| Compound | Space group | System | Theory | Remark | Computed bandgap [eV] | lab value |
|---|---|---|---|---|---|---|
| PtMnSe3S | Pm, #6 | 120° magnetic spiral | HSE | - | 0.00 | - |
| Ge4Si7C | P3m1, #156 | in the Sn4Si7C lattice | vdW-DF | - | 0.00 | - |
| Al5TaTi4 | P4/mmm, #123 | -0.8% biaxial strain parallel to (001) | GGA-PBEsol | - | 0.00 | - |
| FePtCu | Imm2 | spins up-up-down | AM05 | - | 0.00 | - |
| AlIn3P2Sb2 | Fmm2, #42 | - | HSE | - | 0.71 | - |
| GaInPAs | Cm, #8 | - | r2SCAN+D3(BJ) | - | 0.54 | - |
| ZrWS2Se2 | P3m1, #156 | - | r2SCAN+rVV10 | - | 0.00 | - |
| Fe2WCSn | P4/mmm, #123 | +2% biaxial strain parallel to (001) | HSE | - | 0.00 | - |
| CdK2Cl2Br2 | I4/mmm, #139 | - | HSE | - | 4.08 | - |
| Ni5Fe | P4/mmm, #123 | - | HSE | - | 0.00 | - |
| C54 titanium digermanide | - | (010) biaxial strain, ε∥ = +1%, ε⊥ = 0 | r2SCAN+SOC | - | 0.00 | unstrained TiGe2 (Fddd): band gap = 0 eV (metallic, no gap) |
| Zn3Mn2Hf | P4/mmm, #123 | - | HSE | not the ground state | 0.00 | - |
| Ca2LaNaSe4 | Cmmm | - | HSE | - | 2.88 | - |
| Cu4Ca3Sr | P3m1, #156 | uniaxially strained by +2% along [1-100] | GGA-PBEsol | - | 0.00 | - |
| MnRe2O8 (manganese(II) perrhenate) | P-3m1, #164 | - | LDA+U | not the ground state | 2.54 | - |
| ScCuRbF6 | P312, #149 | - | MS-B86bl | - | 0.00 | - |
| AlV3N | Cmcm, #63 | - | r²SCAN | - | 0.00 | - |
| Ta2Ti2Se7Te | Pm, #6 | - | TM | - | 0.00 | - |
| SiGeO4 | I-4, #82 | +5.4% [100]/[001] shear strain | r²SCAN | - | 5.44 | - |
| L12 FePd3 | Pm-3m | -2.4% uniaxial strain along [110] | HSE | - | 0.00 | unstrained FePd3 (Pm-3m): band gap = 0 eV (a metal, no gap) |
| Cu2MoCl6 | R-3 | +1.5% biaxial strain in the (0001) plane, other dimensions held | LDA | - | 0.00 | - |
| CH3Cl3Sn | Pnma | at 6 GPa | DSH | - | 6.21 | - |
| Ir2Co4PtGeSi4 | I4mm | - | MS1 | - | 0.00 | - |
| SnTi2S3Se3 | P3m1, #156 | - | rev-vdW-DF2 | - | 0.00 | - |
| C8H20Cl4Se2Sn | P21/c, #14 | under 0.5 GPa | HSE06+D3(BJ) | - | 3.70 | - |
| W3TiS4Se4 | P3m1, #156 | - | optB88-vdW | - | 0.00 | - |
| chalcostibite copper antimony disulfide | - | - | GW (G0W0 from PBE) | - | 1.25 | band gap = 1.5 eV |
| AgCo | R-3m, #166 | under 2 GPa | HSE | - | 0.00 | - |
| Ga8Te5Se3 | Pm, #6 | Pm ordering, 36% unlike pairs | HSE06+D3 | - | 1.21 | - |
| Bi3As5Te6 | Pm, #6 | -1% biaxial strain parallel to (001) | HSE12 | - | 0.00 | - |
| In6AsP5 | P31m, #157 | +3% [11-20]/[1-100] shear strain | GGA-PBEsol | - | 0.37 | - |
| SnTa2O6 | C2/m, #12 | -2.4% biaxial strain parallel to (001) | TM | - | 2.36 | - |